With DFT (PBEsol), we obtain for a neutral germanium-on-silicon antisite (site 3 of 7) in Si₇C₃Ge₄ (#8) (42-atom host supercell) an electronic DOS in a window of about ±0.4 eV centered on the Fermi energy of 0.116 states/eV per atom. With hybrid DFT (HSE06), we obtain for Ti₂Pt₂GaSb (#122) a theoretical largest spacing between adjacent energy levels near the Fermi level of 1.432 eV and a theoretical gap between the highest occupied and lowest unoccupied levels of 1.432 eV. Calculations on YRhGe(110) (#62) (d_slab = 9.1 Å) with hybrid DFT (HSE06) (remark: doubtful: the cells may differ in a second way, such as a distortion that only some of them made, so their differences needn't come from the stated change) yield an electronic DOS in a window of about ±0.2 eV centered on the Fermi energy of 0.474 states/eV per atom. With DFT (PBEsol), we obtain for the (010) surface of CaTi2N3 (Immm) (8.3 Å film) an electronic DOS in a window of about ±0.2 eV centered on the Fermi energy of 0.331 states/eV per atom.